{"compound": "Os(0001)–1L-TiS₃ interface", "method": "r2SCAN+rVV10", "remark": "the sheet didn't stay whole", "rigid work of separation [J m-2]": 3.169, "interlayer spacing at the contact [Å]": 2.154, "contact work function [eV]": 5.422, "ΔE_vac on adding the sheet [eV]": -0.521}
{"compound": "Cl as an interstitial at the interface of SiO2 on Si0.75Ge0.25(001)", "system": "1.66×10¹⁴ per cm²", "method": "HSE06", "remark": "another sort of site lies lower; a nearly equal site gives another shift; includes band bending; this method puts another site lower; a lone dopant may differ; an idealized interface; this method failed its lab check", "ΔV_dopant (electron energy, SiO₂ − Si₀.₇₅Ge₀.₂₅) [eV]": 0.28}
{"compound": "amorphous Ho0.6Ge0.4O1.7 on 4H-SiC", "method": "r2SCAN", "remark": "a learned potential made the glass", "ρ (insulator) [g/cm3]": 6.813, "ion-clamped dielectric constant of the insulator": 3.388}
{"compound": "cubic ZnTe(110)/zinc-blende BN(110)", "method": "r2SCAN+rVV10", "work of separation per unit area [J m-2]": 0.27, "shortest film–substrate distance [Å]": 3.11, "interface dipole (ID) [eV]": -0.36}
{"compound": "Imma SiB3(110) on Cmce LaOS(110)", "method": "r2SCAN+rVV10 with HSE06 band edges", "valence band lineup (SiB₃ measured from LaOS) [eV]": 0.99, "conduction band lineup (SiB₃ measured from LaOS) [eV]": 0.67}
{"compound": "C2/m NbAs2(20-1) on P63/mmc InGaO3(10-12)", "method": "r2SCAN+rVV10", "shortest film–substrate distance [Å]": 1.83, "interface dipole (ID) [eV]": -0.52}
{"compound": "cubic BeS(110) on a cubic Sc₂O₃(110) substrate", "method": "r2SCAN+rVV10 with HSE06 band edges", "valence band lineup (BeS measured from Sc₂O₃) [eV]": 2.02, "conduction band lineup (BeS measured from Sc₂O₃) [eV]": 0.41}
{"compound": "Cmcm Nb2B3(010) on I41/amd HfSiO4(100)", "method": "r2SCAN+rVV10 with HSE06 band edges", "remark": "this method failed a lab check: a barrier's change between two metals on one substrate", "barrier height ΦBn [eV]": 1.99, "barrier height ΦBp [eV]": 5.30}
{"compound": "InAlAs (62.5% In)/GaAsSb (31.25% Sb), (001) orientation, at the in-plane lattice constant of In₀.₃₇₅Ga₀.₆₂₅As", "method": "HSE06 with spin–orbit coupling", "conduction band lineup (GaAs₀.₆₈₇₅Sb₀.₃₁₂₅ measured from In₀.₆₂₅Al₀.₃₇₅As) [eV]": 0.022, "valence band lineup (In₀.₆₂₅Al₀.₃₇₅As measured from GaAs₀.₆₈₇₅Sb₀.₃₁₂₅) [eV]": -0.415, "computed energy gap of In₀.₆₂₅Al₀.₃₇₅As [eV]": 1.170, "computed energy gap of GaAs₀.₆₈₇₅Sb₀.₃₁₂₅ [eV]": 0.778}
{"compound": "c-BN(110) contacted by La₃Se₄", "method": "r2SCAN with HSE06 band edges", "remark": "this method failed its lab check", "barrier height ΦBn [eV]": 1.90, "barrier height ΦBp [eV]": 3.88}
{"compound": "full-Heusler Co₂MnSn(111)/trigonal Ac₂O₃(0001)", "method": "r2SCAN+rVV10", "shortest film–substrate distance [Å]": 1.84, "interface dipole (ID) [eV]": 1.67}
{"compound": "hexagonal MoP(10-10)/t-ZrO₂(001) Schottky contact", "method": "r2SCAN+rVV10 with HSE06 band edges", "remark": "this method failed a lab check: a barrier's change between two metals on one substrate", "barrier height ΦBn [eV]": 1.45, "barrier height ΦBp [eV]": 4.25}
{"compound": "BaSnO₃/LaLuO₃, (001) orientation, at the in-plane lattice constant of LaLuO₃", "method": "a dielectric-dependent hybrid with spin–orbit coupling", "remark": "this method failed a lab check: barrier for electrons", "conduction band lineup (LaLuO₃ measured from BaSnO₃) [eV]": 4.577}
{"compound": "trigonal Ag₂F(10-10)/orthorhombic CuSbS₂(001) Schottky contact", "method": "r2SCAN+rVV10 with HSE06 band edges", "remark": "this method failed a lab check: a barrier's change between two metals on one substrate", "barrier height ΦBn [eV]": 0.85, "barrier height ΦBp [eV]": 0.79}
{"compound": "W₃Ti deposited on amorphous ZrO₂", "method": "r2SCAN with HSE06 band edges", "remark": "a learned potential made the glass; doubtful", "barrier height ΦBp [eV]": 4.057}
{"compound": "orthorhombic Hf₃AlN(001)/hexagonal La(0001)", "method": "r2SCAN+rVV10", "work of separation per unit area [J m-2]": 2.36, "shortest film–substrate distance [Å]": 3.05, "contact potential difference Φ(Hf₃AlN) − Φ(La) [eV]": 0.62}